AuCuS3 (space group C2/c), element: Au by r²SCAN -> mean screening shift of Au 4f7/2 0.12 eV